First-principles data

compound & symmetry & system & theory & result & experimental value \\
\hline
Sr4ON2 & No. 139 & - & r2SCAN meta-GGA & magnetic moment per atom 0.2 μ_B/atom & - \\
LaCoGe & No. 129 & no spin & r2SCAN meta-GGA & computed E_gap 0.0 eV & - \\
Rb3Bi2(PO4)3 & No. 15 & - & r2SCAN meta-GGA & ΔE_f -2.2 eV/atom & - \\
Hf3Sn2C2 & No. 164 & - & r2SCAN meta-GGA & magnetic moment per atom 0.0 μ_B/atom & - \\
TaW3C3 & R3m & no spin & r2SCAN meta-GGA & ΔE_f -0.1 eV/atom & - \\
W2Ge & No. 129 & - & r2SCAN meta-GGA & V/N 15 Å³/atom & - \\
gamma-aluminium oxyhydroxide & No. 36 & - & r2SCAN meta-GGA & surface energy weighted by Wulff facet area fractions 0.71 J/m²; surface area fraction of the dominant form on the equilibrium crystal shape 53 %; degree of flatness of the equilibrium particle shape 3.95; formation energy of a 5-nanometer particle -2.430 eV/atom & AlO(OH) (boehmite, Cmcm): mean surface energy = 0.5 J/m² (surface enthalpy) \\
LiMg2Hf2TaN6 & No. 70 & - & r2SCAN meta-GGA & shear modulus G 147 GPa; Young's modulus of elasticity 351 GPa & - \\
Mg2Ir4Hg2Al & No. 139 & no spin & r2SCAN meta-GGA & V/N 16 Å³/atom & - \\
InGaAs2 & No. 33 & - & r²SCAN+rVV10 & ρ 5.52 g/cm³; E_hull (compound itself excluded from the hull) 16 meV atom⁻¹; E_coh 3.33 eV/atom & - \\
RbBa2Sr2Ca2H5S4 & C2/m & - & r2SCAN meta-GGA & ΔE_f -1.5 eV/atom & - \\
Hf6Hg5C5 & P-3m1 & - & r2SCAN meta-GGA & surface energy weighted by Wulff facet area fractions 0.83 J/m²; surface area fraction of the dominant form on the equilibrium crystal shape 60 %; degree of flatness of the equilibrium particle shape 2.94; elongation of the Wulff shape 1; equilibrium morphology sphericity 0.72; formation energy of a 5-nanometer particle -0.571 eV/atom & - \\